DFT results

Compound & Space group & Case & Theory & Calculated bandgap [eV] \\
\hline
C4H4As8 & P21/c & at 6 GPa & HSE06+D3(BJ) & 0.00 \\
Mg$_{3}$CdPbO$_{6}$ & #160 & at the lattice parameters of Mg$_{3}$CdSnO$_{6}$ & LDA & 0.00 \\
Fe$_{4}$TiSi$_{3}$ & #123 & biaxial ε$_{∥}$ = +1%, (001) plane & AM05 & 0.00 \\
Li$_{3}$RbS$_{2}$ & C2/m & +1.5% biaxial strain in the (100) plane & r²SCAN & 3.71 \\
2H delafossite CuAlO$_{2}$ & - & [11$\bar{2}$0] axis strained uniaxially by +1.6% & vdW-DF-C09 & 1.96 \\
TiZn$_{2}$Al$_{5}$ & #12 & biaxial ε$_{∥}$ = -1%, (010) plane & HSE & 0.00 \\
C$_{7}$H$_{8}$Cl$_{2}$O$_{4}$ & #5 & - & r2SCAN0 & 6.40 \\
Ba$_{2}$SrZr$_{2}$HfO$_{9}$ & #164 & - & HSEsol & 4.78 \\